Computed values

Q: What does transition-state theory on rev-vdW-DF2//r²SCAN+rVV10 give for the reaction Mo(CO)6 → Mo(CO)5* + CO at a full inhibitor layer of trichloro(propyl)silane (bound by Si(nPr)Cl3 + H* → SiC3H7Cl2* + HCl; 2.6 per nm²) on amorphous Si3N4 with 4.3 NH2 and 4.3 NH per 100 Å² of surface (1.16 nm² cell, gas at 10 Pa) (remark: not checked against measurements; its edge-sharing tetrahedra may be unusually reactive; one patch of a glass that a learned potential made; the slab has a lower form; with estimated vibrations)?
A: The Arrhenius activation energy of the reaction from the adsorbed state (250 °C) is 2.51 eV, the log10 of the rate constant of the reaction from the adsorbed state in s⁻¹ (250 °C) is -12.0, the log10 of the reverse rate constant in s⁻¹ (250 °C) is 4.9 and the log10 of the reaction probability per collision (250 °C) is -24.4.

Task: estimate the transition-state theory on r²SCAN+rVV10 result for the reaction O-H* + HfCl4 → O-HfCl3* + HCl at a full inhibitor layer of tris(dimethylamino)(methyl)silane (bound by SiMe(NMe2)3 + H* → SiC5H15N2* + C2H7N; 1.4 per nm²) on amorphous SiO2 with 4.1 OH/nm² (1.45 nm² cell, gas at 10 Pa) (remark: not checked against measurements; one patch of a glass that a learned potential made; the slab has a lower form; with estimated vibrations).
Answer: Arrhenius activation energy of the reaction from the adsorbed state (250 °C) 0.75 eV, log10 of the prefactor of the reaction from the adsorbed state in s⁻¹ (250 °C) 13.1, log10 of the rate constant of the reaction from the adsorbed state in s⁻¹ (250 °C) 5.9 and log10 of the reaction probability per collision (250 °C) -3.8